Calculations on the Σ33 (225)[1-10] symmetric tilt grain boundary in rock-salt TiN with r²SCAN yield a minimum N-N internuclear distance of 2.54 angstrom, a d_min(N-Ti) of 1.90 angstrom and a minimum Ti-Ti internuclear distance of 2.67 angstrom.
Calculations on the twin boundary in TaN (WC-type, twin plane (50-52)) with r²SCAN (remark: a lower structure may exist) yield a minimum N-N internuclear distance of 2.65 angstrom, a d_min(N-Ta) of 2.01 angstrom and a minimum Ta-Ta internuclear distance of 2.67 angstrom.
Calculations on the Σ67 (337)[1-10] symmetric tilt grain boundary in rock-salt ZrN with r²SCAN (remark: a lower structure may exist) yield a minimum N-N internuclear distance of 2.59 angstrom, a d_min(N-Zr) of 2.09 angstrom and a minimum Zr-Zr internuclear distance of 3.01 angstrom.